Computed values

Formula & Space group & System & Functional & Remark & Result \\
\hline
Mg$_3$Cd$_2$HgTe$_6$ & Cm & neutral antisite mercury on the tellurium sublattice (Hg$_{\mathrm{Te}}$) (site 5 of 6), supercell of 36 atoms & AM05 & - & theoretical largest energy gap near the Fermi level 0.953 eV; theoretical E$_{gap}$ (HOMO-LUMO) 0.953 eV \\
CaGe$_2$O$_5$ & P$\bar{1}$ & silver-for-germanium substitution (Ag$_{\mathrm{Ge}}$) (site 3 of 3), 1-in-8 replacement & hybrid DFT (HSE06) & - & length of lattice vector a 5.321 Å; b-axis lattice constant 5.670 Å; c-axis length 6.966 Å; average distance from the dopant site to its 4 nearest neighbors 2.010 Å; atomic volume change ΔΩ/Ω$_0$ 1.204 % \\
SrFe$_2$In$_3$ & Cmcm & - & PBEsol+DMFT & not the ground state & largest long-lived d-shell local moment in the paramagnetic state 2.267 μB; maximum instantaneous local moment of a d shell 2.566 μB \\
Zr5NiPt2 & P-4m2 & - & EAM (force field) & doubtful: the cell and its end members may not have kept one structure & mixing enthalpy with respect to P$\bar{4}$m2 Zr$_5$Pt$_3$ and P$\bar{4}$m2 Zr$_5$Ni$_3$ -2.207 meV per atom \\
In$_2$Au$_2$Sn$_3$ & I4mm & silver-for-indium substitution (Ag$_{\mathrm{In}}$) (12-fold site), 1-in-10 replacement & WC & doubtful: it includes the strain energy of another functional's geometry & ΔE$_{sub}$ 0.37 eV \\
Mn$_2$ZrGe$_2$ & I4/mmm & - & PET-OMat-S (machine-learned potential) & - & VRH shear modulus G 54.66 GPa; E$_{VRH}$ 144.3 GPa; elastic tensor component C$_{11}$ 167.4 GPa; elastic tensor component C$_{12}$ 129.5 GPa; elastic tensor component C$_{13}$ 98.28 GPa; elastic tensor component C$_{33}$ 215.1 GPa \\
HfGeO4 & P-421m & (100) surface, 9.2 Å film & TASK & - & VBM depth below vacuum 7.66 eV \\
Nb$_5$In & P4/mmm & - & DFT (r2SCAN) & - & theoretical VBM–CBM gap 0.00 eV \\
KZn2BO3Br2 & R32, rhombohedral & neutral boron-site vacancy (V_{B}), 36-atom simulation cell & DFT (r2SCAN) & - & mean radial displacement of the defect's first coordination shell (positive outward) 0.033 Å; greatest distance moved by any host atom 0.108 Å \\
LiPdH & P4/mmm & (110)-oriented surface, 15.6 Å slab & r²SCAN-L & - & E$_{vac}$ − E$_F$ 3.39 eV \\
Ce$_2$CoIr$_3$B$_4$C$_2$ & C222 & - & MACE-MPA-0 (machine-learned potential) & - & transverse wave speed c$_T$ in a polycrystalline solid 2.545 km s⁻¹; Debye characteristic temperature from elastic data 368.4 K \\
Y3IrAl3SnGe & P3 & neutral Ge-on-Al antisite, 27-atom cell, from the pure elements & hybrid DFT (HSE06) & doubtful: it includes the strain energy of another functional's geometry & formation energy 0.94 eV \\
TaCo$_2$NiSi$_5$ & P3m1 & - & BLYP & - & average DOS within approximately ±0.2 eV of the Fermi level 0.215 states/eV per atom \\
Mg$_2$Sc$_2$Ir$_4$B & I4/mmm & (101)-oriented surface, 14.0 Å slab & optB88-vdW & doubtful: it includes the strain energy of another functional's geometry & surface energy γ 1.55 J m-2 \\
Rb$_3$RhF$_6$ & P$\bar{1}$ & neutral vacancy on the rubidium sublattice (V$_{\mathrm{Rb}}$) (7-fold site), supercell of 30 atoms & r²SCAN+D3(BJ) & - & theoretical largest energy gap near the Fermi level 2.575 eV; theoretical E$_{gap}$ (HOMO-LUMO) 0.000 eV \\
6R-TaSe$_2$ & R3m & bismuth-for-selenium substitution (Bi$_{\mathrm{Se}}$) (site 1 of 4), 1-in-16 replacement & rVV10 & doubtful: the cells may differ in a second way, such as a distortion that only some of them made, so their differences needn't come from the stated change & average DOS within approximately ±0.4 eV of the Fermi level 0.588 states/eV per atom \\
SrRuIrO$_6$ & P312 & neutral hydrogen interstitial (H$_{\mathrm{i}}$), supercell of 27 atoms & r²SCAN+D3(BJ) & doubtful & total magnetization of the cell 4 μB; largest local magnetic moment (spin contribution) 1.444 μB \\
Bi$_2$As$_2$Se$_3$O$_4$ & Amm2 & - & GW (G0W0@HSE06) & - & theoretical VBM–CBM gap 0.69 eV \\
Ta$_7$Ir$_6$ & R$\bar{3}$m & zirconium-for-tantalum substitution (Zr$_{\mathrm{Ta}}$) (15-fold site), 1-in-28 replacement & hybrid DFT (HSE06) & - & ΔE$_{sub}$ -0.24 eV \\
In8PCAs6 & P1 & close pair & DFT (PBEsol) & doubtful: the reference from which the result counts may be unsound & energy of the pair relative to the two isolated defects -0.001 eV \\
orthorhombic SiAs2 & Pbam & sheet, 1 layer & DFT-LDA & - & VBM depth below vacuum 5.33 eV \\
CsRbBi$_2$S$_4$ & C2 & - & DFT-LDA & - & average electron effective mass 0.71 m_e \\
BaHAt & P4/nmm & (100)-oriented surface, 7.1 Å slab & mBEEF & - & electron affinity 1.62 eV \\
TiCu5 & F-43m & - & OFR2 & - & average DOS within approximately ±0.4 eV of the Fermi level 0.586 states/eV per atom \\
IrIn2 & Fm-3m & - & hybrid DFT (HSE06) & - & average volume per atom 21.3 Å³/atom \\
ZrTiZnSi & F222 & - & PBEsol+DMFT & - & theoretical VBM–CBM gap 0.00 eV \\
InGa$_3$Al$_2$P$_6$ & C222 & neutral antisite aluminum on the gallium sublattice (Al$_{\mathrm{Ga}}$) (site 1 of 2), 24-atom supercell, referenced to the pure elements & SOGGA & doubtful: it includes the strain energy of another functional's geometry & formation energy -0.25 eV \\
MgRh$_5$Zn$_4$ & P4/mmm & (110)-oriented surface, 8.5 Å slab & DFT (r2SCAN) & - & ⟨d$_{NN}$⟩ 2.564 Å; slab thickness between the outermost nuclei 6.786 Å; shortest interatomic contact 2.520 Å \\
Sc$_3$In$_2$AlN$_6$ & Pm & neutral vacancy on the nitrogen sublattice (V$_{\mathrm{N}}$) (site 6 of 6), 48-atom supercell, referenced to the pure elements & PET-OMat-S (machine-learned potential) & - & formation energy 1.55 eV \\
Fe4Pd4Ni5 & I4/m & - & PET-OMat-S (machine-learned potential) & - & E$_{form}$ -0.05 eV atom⁻¹ \\
HfVMnSi$_2$ & C2/m & - & hybrid DFT (HSE06) & doubtful & average volume per atom 15.1 Å³/atom \\
PdAu$_8$ & - & (110) film, t$_{film}$ ≈ 12 Å, surface ∥ parent {100}_cubic, outermost Au → Cu & DFT (PBEsol) & doubtful & average DOS within approximately ±0.2 eV of the Fermi level 0.259 states/eV per atom \\